Computed values

PET-OMat-S (machine-learned potential) predicts that Ba3Sr3Ir3Al2Ga [Cm] has a compression modulus of 22 GPa. HSE predicts that Mo incorporated on the Nb sublattice (3-fold site) in AlNb4C3 MAX phase (x_Mo = 4.17%) has a density of states within about 0.4 eV of the Fermi energy of 0.253 states/eV per atom.